Relaxed structures from a DFT study of interstitial N in a stack of amorphous Al2O3 between Mo(110) electrodes with 6.2 more O per nm²

They can include metastable forms and reference structures, such as a clean host or a free molecule. Learned potentials proposed many of the starting structures, and made any amorphous part.

A periodic cell (Al66Mo80NO113), relaxed in HSE06:
260
Lattice="10.3305 0 0 -0.961 10.8722 0 -0.2995 -0.2662 28.168" pbc="T T T"
Mo 1.641 2.442 0.036
Mo 6.951 1.126 0.14
Mo 4.284 1.653 0.08
Mo 9.425 2.957 0.054
Mo 1.065 5.241 0.139
Mo 8.849 5.822 0.1
Mo 0.998 7.771 0.059
Mo 3.486 9.904 0.054
Mo 0.842 10.604 0.129
Mo 3.63 7.221 0.175
Mo -0.42 9.572 2.147
Mo 2.977 0.7 2.199
Mo 7.967 2.011 2.225
Mo 5.348 2.736 2.221
Mo 2.718 3.407 2.167
Mo 7.73 4.798 2.215
Mo 5.095 5.407 2.203
Mo 2.467 6.114 2.214
Mo 7.477 7.52 2.191
Mo 4.855 8.153 2.19
Mo 7.288 10.16 2.152
Mo 4.635 10.81 2.24
Mo 0.316 1.391 2.263
Mo 0.027 4.07 2.272
Mo -0.188 6.879 2.262
Mo 2.175 8.856 2.273
Mo 9.427 0.38 4.408
Mo 4.17 1.717 4.448
Mo 1.521 2.413 4.436
Mo 6.558 3.74 4.446
Mo 3.929 4.44 4.417
Mo 6.311 6.489 4.41
Mo 3.672 7.163 4.432
Mo 1.019 7.859 4.396
Mo 8.69 8.553 4.441
Mo 6.074 9.213 4.447
Mo 3.45 9.879 4.437
Mo 0.771 10.566 4.437
Mo 6.826 1.059 4.458
Mo 9.195 3.119 4.457
Mo 1.262 5.157 4.46
Mo 8.94 5.808 4.469
Mo 2.703 3.415 6.64
Mo 5.089 5.425 6.614
Mo 2.449 6.119 6.632
Mo 7.502 7.545 6.601
Mo -0.452 9.574 6.593
Mo 5.617 -0.043 6.733
Mo 2.964 0.704 6.671
Mo 0.292 1.419 6.652
Mo 7.991 2.031 6.703
Mo 5.385 2.706 6.682
Mo 0.045 4.102 6.697
Mo 7.73 4.806 6.672
Mo -0.225 6.865 6.712
Mo 4.871 8.127 6.662
Mo 2.208 8.848 6.672
Mo 7.245 10.23 6.71
Mo 8.819 5.962 8.731
Mo 0.99 8 8.729
Mo 9.69 0.538 8.84
Mo 4.209 1.659 8.838
Mo 1.344 5.115 8.84
Mo 6.172 6.25 8.771
Mo 6.095 8.835 8.833
Mo 3.544 9.798 8.828
Mo 0.873 10.59 8.807
Mo 1.594 2.405 8.896
Mo 9.223 3.329 8.89
Mo 6.622 3.62 8.92
Mo 3.907 4.357 8.853
Mo 8.733 8.809 8.917
Mo 3.585 7.143 8.964
Mo 6.838 1.187 9.188
O 7.492 7.418 9.982
O 7.152 10.378 9.958
O 2.644 1.087 10.116
O -0.299 4.995 10.065
O 1.712 6.706 10.145
O 4.497 8.565 10.106
O 5.017 0.388 10.167
O 2.333 3.871 10.238
O 4.618 5.814 10.19
O -0.048 2.163 10.257
O 6.457 4.287 10.903
O 7.341 1.515 11.325
Al 0.253 6.564 11.402
Al 3.609 0.366 11.642
Al 7.649 7.428 11.847
Al 7.175 10.693 11.815
Al 2.71 3.331 11.873
Al 5.276 5.354 11.852
O 8.242 9.072 11.949
Al 7.277 3.138 12
O 3.957 2.088 12.105
Al -0.153 2.193 12.079
O 8.927 6.265 12.09
O 0.454 8.213 12.056
O 5.952 7.005 12.303
O 3.453 9.773 12.275
O 9.722 0.537 12.394
O 1.127 10.524 12.35
O 8.962 3.444 12.481
O 3.687 4.667 12.596
Al -0.542 9.824 12.599
O 0.921 5.537 12.688
O 3.238 7.319 12.689
Al 4.747 8.525 12.746
Al 2.023 8.807 12.658
O 5.928 10.012 12.843
O 1.356 2.785 12.859
O 6.08 3.888 13.264
Al 9.55 4.955 13.37
Al 2.529 5.872 13.412
Al 4.717 2.677 13.613
O 5.679 1.438 14.284
O 8.138 5.433 14.386
O 1.901 8.566 14.4
O -0.781 9.61 14.436
O 4.782 8.7 14.555
Al 5.301 10.623 14.553
O 3.369 2.553 14.767
Al 1.708 3.261 14.753
O 0.045 4.112 14.796
Al 6.769 4.379 14.918
O 2.23 5.123 15.014
O 7.418 8.017 15.135
Al 0.403 8.594 15.268
O 7.974 3.135 15.45
O -0.185 6.933 15.437
Al 8.023 9.669 15.47
Al 8.358 6.633 15.63
O 3.652 10.652 15.636
O 5.977 5.885 15.748
Al 3.078 9.017 15.686
N 7.634 -0.087 15.759
Al 4.6 1.604 15.933
Al 5.655 7.73 15.866
O 5.537 3.44 16.026
O 0.945 2.35 16.204
Al 0.794 5.57 16.151
Al 9.582 3.181 16.258
O 3.868 7.641 16.485
O 1.34 9.219 16.65
Al 7.082 2.618 16.899
O 8.974 9.252 17.084
O -0.42 4.69 17.197
O 5.91 1.324 17.328
Al 5.561 4.903 17.265
O 6.268 8.712 17.316
O 3.409 1.519 17.398
O 8.203 6.614 17.404
O 1.681 6.361 17.514
Al 5.892 10.533 17.483
O 8.758 2.163 17.594
Al 1.702 1.727 17.67
Al 3.532 6.599 17.831
O 7.092 4.183 17.851
O 3.798 4.723 17.88
Al 7.778 8.22 17.939
Al 0.195 9.602 17.873
O 5.367 6.451 18.268
O 4.352 9.965 18.339
Al 4.45 0.633 18.531
Al 8.696 5.202 18.545
O 1.1 0.321 18.569
O 1.637 2.972 18.959
Al 1.149 6.835 19.137
O 7.59 0.261 19.175
Al 8.451 1.848 19.287
Al 2.949 4.125 19.264
O 2.97 7.572 19.325
O 0.32 8.671 19.396
O -0.494 6.429 19.605
O 2.302 10.381 19.57
Al 6.246 6.745 19.733
O 7.564 8.092 19.697
Al 3.563 9.199 19.725
O 9.265 3.802 19.765
O 5.135 1.295 19.969
O 7.47 5.567 19.967
O 2.09 5.467 20.09
Al 0.405 2.98 20.196
Al 0.697 10.456 20.321
O 9.882 1.413 20.38
O 7.21 2.617 20.364
Al 9.2 7.906 20.506
Al 6.502 0.304 20.672
O 3.805 3.447 20.663
O 4.904 6.557 20.866
Al 5.464 2.702 21.023
Al 7.767 4.203 20.967
O 4.757 9.524 21.015
Al 3.132 6.571 21.069
O -0.864 9.694 21.303
O 2.079 0.5 21.75
Al 9.46 0.379 21.805
O 1.078 3.408 21.817
O 2.439 7.967 21.835
O 6.118 4.268 21.893
O 6.876 10.468 21.896
O 5.952 1.41 22.224
Al 2.87 3.73 22.17
O 9.109 7.476 22.306
O 8.86 4.622 22.379
Al 5.812 9.08 22.377
O 3.422 5.394 22.51
Al 5.31 5.779 22.468
O 8.831 1.988 22.612
O 6.266 7.391 22.731
Al -0.396 3.331 22.832
Al 2.972 0.761 23.168
Al -0.964 9.108 23.178
Al 7.229 1.863 23.279
O 3.535 2.505 23.261
Al 8.935 6.071 23.353
Al 2.211 8.52 23.435
O -0.137 0.069 23.453
O 2.905 10.153 23.729
O 0.519 8.591 24.016
O 5.356 9.146 24.14
O 0.151 2.998 24.437
O 6.917 3.231 24.396
O 5.15 5.716 24.356
O 0.021 5.779 24.412
O 7.941 8.974 24.397
O 7.614 6.107 24.514
Al 6.637 7.693 24.547
O 7.115 0.714 24.688
Al 0.403 1.209 24.706
O 2.123 1.17 24.741
O 2.503 7.261 24.698
Al 4.275 10.373 24.905
O 2.557 4.262 24.994
Al 3.489 5.807 25.004
Al 3.326 2.514 25.146
Al 6.496 4.803 25.164
Al 0.697 7.269 25.288
Al 7.443 10.465 25.268
O 4.717 1.234 25.367
Al 0.802 4.431 25.391
Al 6.211 2.144 25.632
O 9.779 0.482 25.972
O 5.218 3.63 26.202
O 6.601 7.741 26.49
O 4.232 9.628 26.525
O 1.19 5.988 26.578
O -0.365 8.094 26.567
O 4.087 5.924 26.749
O 0.332 3.477 26.896
O 7.145 5.014 26.897
O 7.398 2.283 26.958
O 2.931 2.598 26.97
O 6.798 10.385 26.986
Mo 8.406 7.941 27.949
Mo 3.904 4.25 28.007
Mo 5.914 6.396 27.986
Mo 5.687 8.929 27.994
Mo 9.402 0.288 28.065
Mo 6.256 3.5 28.159

A periodic cell (Al66Mo80O113), relaxed in HSE06:
259
Lattice="10.3305 0 0 -0.961 10.8722 0 -0.2995 -0.2662 28.168" pbc="T T T"
Mo 1.609 2.448 0.039
Mo 9.394 2.954 0.05
Mo 6.502 3.796 0.004
Mo 0.969 7.785 0.027
Mo 6.904 1.134 0.14
Mo 4.251 1.669 0.111
Mo 1.032 5.272 0.128
Mo 8.811 5.83 0.064
Mo 3.443 9.917 0.089
Mo 0.82 10.614 0.127
Mo 3.601 7.233 0.199
Mo -0.443 9.577 2.139
Mo 7.264 10.171 2.148
Mo 2.946 0.715 2.209
Mo 7.937 2.018 2.221
Mo 5.318 2.737 2.241
Mo 2.686 3.424 2.171
Mo 7.694 4.801 2.202
Mo 5.067 5.422 2.225
Mo 2.433 6.129 2.212
Mo -0.218 6.889 2.242
Mo 7.453 7.523 2.185
Mo 4.832 8.164 2.198
Mo 0.29 1.4 2.26
Mo -0.004 4.078 2.256
Mo 2.148 8.873 2.273
Mo 4.614 10.822 2.252
Mo 9.404 0.386 4.405
Mo 4.147 1.726 4.449
Mo 1.493 2.423 4.433
Mo 6.541 3.745 4.445
Mo 3.901 4.451 4.419
Mo 6.292 6.494 4.403
Mo 3.644 7.174 4.429
Mo 0.994 7.865 4.394
Mo 8.669 8.557 4.433
Mo 6.052 9.22 4.445
Mo 3.425 9.887 4.436
Mo 0.747 10.572 4.436
Mo 6.805 1.067 4.457
Mo 9.171 3.126 4.451
Mo 1.235 5.165 4.453
Mo 8.92 5.812 4.461
Mo 0.278 1.43 6.644
Mo 2.686 3.423 6.633
Mo 5.069 5.432 6.598
Mo 2.426 6.127 6.625
Mo 7.489 7.551 6.587
Mo -0.473 9.577 6.589
Mo 5.603 -0.042 6.734
Mo 2.946 0.702 6.671
Mo 7.975 2.042 6.701
Mo 5.37 2.707 6.678
Mo 0.026 4.11 6.693
Mo 7.713 4.808 6.667
Mo -0.243 6.867 6.703
Mo 4.85 8.136 6.651
Mo 2.188 8.851 6.669
Mo 7.229 10.24 6.695
Mo 8.802 5.967 8.722
Mo 6.153 6.263 8.736
Mo 0.977 8.005 8.73
Mo 9.685 0.551 8.825
Mo 4.199 1.653 8.828
Mo 3.891 4.338 8.829
Mo 1.331 5.113 8.836
Mo 6.061 8.832 8.821
Mo 3.531 9.789 8.836
Mo 0.866 10.592 8.805
Mo 1.58 2.408 8.889
Mo 9.211 3.341 8.89
Mo 6.606 3.62 8.925
Mo 8.705 8.829 8.896
Mo 3.561 7.142 8.951
Mo 6.828 1.204 9.181
O 7.182 10.35 9.922
O 7.501 7.384 9.961
O 2.634 1.113 10.126
O -0.308 5.022 10.082
O 4.608 5.808 10.149
O 1.711 6.697 10.135
O 4.484 8.547 10.137
O 5.001 0.378 10.169
O 2.334 3.859 10.241
O -0.048 2.172 10.256
O 6.445 4.26 10.948
O 7.358 1.485 11.322
Al 0.235 6.51 11.374
Al 3.608 0.32 11.594
Al 2.773 3.267 11.846
Al 5.248 5.353 11.78
Al 7.648 7.389 11.805
Al 7.197 10.664 11.758
O 8.24 9.033 11.92
Al 7.299 3.103 12.004
O 0.446 8.164 12.033
O 3.994 2.01 12.145
Al -0.117 2.164 12.071
O 8.915 6.232 12.124
O 5.95 6.964 12.264
O 3.434 9.746 12.28
O 1.121 10.483 12.304
O 9.744 0.503 12.351
O 8.991 3.404 12.503
O 3.713 4.642 12.548
Al -0.536 9.775 12.529
O 3.223 7.285 12.645
Al 4.728 8.47 12.612
Al 2.009 8.771 12.627
O 0.918 5.505 12.682
O 5.897 9.943 12.687
O 1.415 2.749 12.867
O 6.129 3.722 13.334
Al 9.568 4.923 13.37
Al 2.545 5.82 13.352
Al 4.798 2.501 13.647
O 5.795 1.291 14.347
O 8.166 5.372 14.433
O 1.907 8.556 14.382
O -0.785 9.542 14.353
Al 5.4 10.461 14.427
O 4.839 8.632 14.458
Al 1.8 3.22 14.729
O 3.465 2.45 14.828
O 0.105 4.096 14.812
Al 6.803 4.295 14.927
O 2.297 5.075 14.974
O 7.402 7.969 15.206
Al 0.393 8.589 15.232
Al 7.932 9.711 15.25
O -0.153 6.912 15.426
O 8.041 3.058 15.474
Al 8.407 6.604 15.633
O 5.942 5.815 15.71
Al 3.043 8.992 15.684
O 3.799 10.532 15.734
Al 5.631 7.674 15.794
Al 4.758 1.466 16.022
O 5.61 3.348 16.134
Al 0.837 5.53 16.097
O 1.024 2.341 16.203
Al 9.652 3.167 16.265
O 3.892 7.651 16.46
O 1.33 9.229 16.623
Al 7.171 2.626 16.955
O 8.938 9.357 16.985
O 6.209 1.155 17.204
O -0.395 4.689 17.194
O 6.267 9.002 17.197
Al 5.608 4.907 17.263
O 8.223 6.662 17.398
O 3.518 1.412 17.511
O 1.728 6.325 17.464
Al 1.786 1.723 17.648
O 8.826 2.116 17.628
O 7.171 4.221 17.845
Al 3.561 6.639 17.832
Al 7.756 8.303 17.811
Al 0.151 9.587 17.837
O 3.888 4.766 17.942
Al 5.684 10.487 17.955
O 5.449 6.563 18.174
O 1.173 0.317 18.537
Al 8.718 5.216 18.536
O 4.193 9.917 18.688
Al 4.152 0.482 18.878
O 1.701 2.946 18.962
Al 1.113 6.805 19.059
O 0.219 8.518 19.229
Al 8.498 1.909 19.348
Al 2.986 4.13 19.273
O 2.939 7.558 19.322
O 7.581 0.296 19.355
O -0.484 6.31 19.628
O 7.567 8.142 19.589
Al 6.276 6.794 19.689
O 9.278 3.729 19.771
O 2.128 10.326 19.903
O 5.098 1.323 20.032
O 7.482 5.603 19.951
O 2.073 5.445 20.052
Al 0.471 3.015 20.219
Al 3.361 9.097 20.183
O 7.173 2.696 20.323
Al 1.449 -0.091 20.408
O -0.298 1.361 20.359
Al 9.201 7.867 20.407
O 3.815 3.483 20.69
Al 6.469 0.36 20.822
O 4.927 6.606 20.813
Al 7.759 4.251 20.974
Al 3.146 6.53 20.995
Al 5.469 2.771 21.059
O 4.723 9.629 21.228
O -0.816 9.753 21.275
O 2.583 8.071 21.719
O 1.987 0.799 21.817
O 1.107 3.509 21.827
Al 9.49 0.434 21.857
O 6.116 4.348 21.894
O 6.922 10.515 21.967
O 6.033 1.501 22.248
Al 2.895 3.767 22.218
O 9.059 7.508 22.23
O 8.863 4.668 22.351
O 8.902 2.072 22.487
O 3.425 5.456 22.454
Al 5.3 5.862 22.468
Al 5.85 9.173 22.506
Al -0.356 3.417 22.844
O 6.209 7.464 22.772
Al -0.989 9.119 23.148
Al 2.967 0.863 23.219
Al 7.352 1.938 23.267
O 3.635 2.565 23.282
Al 8.913 6.113 23.328
Al 2.196 8.52 23.37
O -0.114 0.087 23.483
O 2.823 10.159 23.701
O 0.504 8.547 23.917
O 5.377 9.26 24.235
O 0.135 2.998 24.442
O 7.003 3.295 24.355
O 0.013 5.775 24.354
O 5.121 5.783 24.352
O 7.936 8.977 24.368
O 7.595 6.127 24.489
O 2.501 7.281 24.632
Al 6.631 7.7 24.597
O 7.369 0.86 24.658
Al 0.455 1.222 24.757
O 2.182 1.269 24.784
O 2.551 4.299 24.944
Al 4.117 10.28 24.977
Al 6.449 4.805 25.125
Al 3.474 5.839 25.055
Al 3.49 2.627 25.203
O 4.817 1.151 25.333
Al 0.682 7.259 25.252
Al 7.483 10.481 25.271
Al 0.804 4.438 25.392
Al 6.285 2.131 25.55
O 9.875 0.401 26.009
O 5.119 3.561 25.96
O 1.188 5.982 26.517
O 6.587 7.75 26.492
O -0.384 8.08 26.51
O 4.129 9.492 26.541
O 4.064 5.918 26.771
O 0.316 3.484 26.892
O 7.048 5.006 26.868
O 7.33 2.314 26.973
O 2.925 2.621 26.992
O 6.752 10.417 26.956
Mo 8.384 7.928 27.92
Mo 5.876 6.394 27.993
Mo 5.667 8.941 28.004
Mo 9.361 0.293 28.079
Mo 3.847 4.257 28.084
